With MACE-MPA-0 (machine-learned potential), we obtain for an arsenic-for-silicon substitution in ZrPd2Si2 in I4/mmm, no. 139 (1 in 10) a substitution energy of 0.68 eV. Calculations on the (11-20) surface of VCoSi in R-3m, no. 166 (7.5 Å film) with r²SCAN+rVV10 (remark: doubtful: it includes the strain energy of another functional's geometry) yield a surface energy of 2.22 J/m². With PBEsol+D3(BJ), we obtain for the (100) surface of barium thioaluminate in I422, no. 97 (7.7 Å film) an electron affinity of 2.84 eV. Calculations on C substituting for N (next to 6 V) in NbVN2 in P-6m2 (1 in 24) with r²SCAN+D3(BJ)-ATM yield a density of states within about 0.4 eV of the Fermi level of 0.334 states/eV per atom. With r2SCAN, we obtain for Ba2ZrRhO6 in Fm-3m, no. 225 a lattice constant a of 8.188 Å. Calculations on Ag9In2Bi in P4/mmm, no. 123 with r2SCAN yield a lattice constant a of 4.221 Å and a lattice constant c of 12.83 Å. Calculations on a neutral lanthanum-on-scandium antisite in LaScNiP2 in P63mc, no. 186 (30-atom cell, from the pure elements) with PBEsol yield a formation energy of 1.42 eV. Calculations on HfTi2V2N5 in I4/mmm with PBEsol yield a bulk modulus of 298 GPa. Calculations on the (010) surface of AgCu5 in Amm2, no. 38 (3.9 Å film) with EAM (force field) yield a surface energy of 1.35 J/m². Calculations on neutral interstitial titanium in ordered Hf0.5Ti0.5O2 in Pnc2, no. 30 (24-atom cell) with vdW-DF (remark: doubtful: the moment doesn't fit the electron count, so bands are partly filled on this k-mesh) yield a calculated widest gap near the Fermi level of 2.594 eV and a calculated gap between filled and empty levels of 0.000 eV. When Hf0.5Ti0.5O2 (orthorhombic, Pbcn) is measured, the optical gap is 3.42 eV (film, annealed, indirect allowed transition, XPS Hf:Ti 0.38:0.62, optical absorption). Calculations on the (010) surface of AgCu2AuSn2 in Cmcm (6.3 Å film) with r²SCAN+SOC yield a work function of 4.26 eV. Calculations on the (110) surface of MgMnBi2S4Br2 in C2/m, no. 12 (11.1 Å film) with HISS (remark: not the ground state; doubtful: it includes the strain energy of another functional's geometry) yield a surface energy of 0.34 J/m².